We ran ωB97X-D3(BJ) on gaseous Zr(OEt)4⁻ (doublet, anion of: tetraethoxozirconium) (remark: the ion is at best metastable) and found that its shortest center-to-ligand Zr-O distance is 2.019 Å, its max. central atom-ligand distance d(Zr-O) is 2.041 Å, its minimum O-Zr-O angle is 89 degrees and its widest O–Zr–O angle is 151 degrees.
When gaseous [Zr(OiPr)4]2 is calculated with PBE0-D3(BJ), the shortest Zr-O distance, centre to ligand is 1.930 Å, the max. Zr-O bond length (central atom to ligand) is 2.233 Å, the partial charge on the central Zr from IAO population analysis is 1.59 e, the Bader charge of the central Zr atom is 2.67 e and the distance between the two central atoms is 3.553 Å.